Formula, Symmetry, System, Functional, Remark, Result
InGaSe3, "Cc, monoclinic", -, DFT-PBEsol, -, E_form -0.52 eV atom⁻¹
Ge6SiC, "R3m, rhombohedral", "(11-20) face, film thickness 9.5 Å", hybrid DFT (HSE06), doubtful: it includes the strain energy of another functional's geometry, surface energy γ 0.82 J/m^2